Simulation summary

am-SiO2 with a surface OH concentration of 4.1 per nm², Si atom (in Cl5Si2; bonded to 3 Cl and Si) of the adsorbed product of the step O-H* + Si2Cl6 → O-Si(SiCl3)Cl2* + HCl (SiCl3 = trichlorosilyl), adsorption density 0.69 nm⁻²; r2SCAN ΔSCF on r2SCAN+rVV10 geometries (remark: not checked against measurements; one small patch, and a learned potential made the glass; the surface is metastable, as it has a lower form; the product may have lower forms); core-level Si 2p3/2 binding-energy shift (relative to Si bonded to 3 Cl and Si in gaseous Si2Cl6) -0.52 eV; initial-state part of the Si 2p3/2 shift (relative to Si bonded to 3 Cl and Si in gaseous Si2Cl6) 0.04 eV; final-state (screening) part of the Si 2p3/2 shift (relative to Si bonded to 3 Cl and Si in gaseous Si2Cl6) -0.56 eV
clean α-Al2O3(0001), Si atom (bonded to 3 Cl and Si; one of 2 alike) of intact adsorbed Si2Cl6, adsorption density 0.73 nm⁻²; HSE06 ΔSCF on r2SCAN+rVV10 geometries (remark: not checked against measurements; at best metastable, as a reacted form is lower); core-level Si 2p3/2 binding-energy shift (relative to Si bonded to 3 Cl and Si in gaseous Si2Cl6) 0.04 eV